Simulation summary

1. Ti5TaRu6 (space group Cmmm, orthorhombic), under biaxial strain of -2% in the (100) plane: PET-OMat-S (machine-learned potential) E_strain 14.90 meV per atom, mean biaxial stress (tension positive) -8.286 GPa
2. Pb2Zr3O8 (space group C2/m, monoclinic), under biaxial strain of +1.5% in the (010) plane: PET-MAD-S 1.6 (machine-learned potential) E_strain 2.606 meV per atom, mean biaxial stress (tension positive) 1.703 GPa
3. SbGa3Se4Te2 (space group Cm, monoclinic), +0.8% axial strain in the [100] direction: r2SCAN E_strain 0.226 meV per atom, uniaxial tensile stress (negative in compression) 0.362 GPa
4. CaCdCu4O6 (space group Pmm2, orthorhombic), +1% (001) biaxial strain, out-of-plane dimension fixed: PET-MAD-S 1.6 (machine-learned potential) E_strain 2.008 meV per atom, mean biaxial stress (tension positive) 2.654 GPa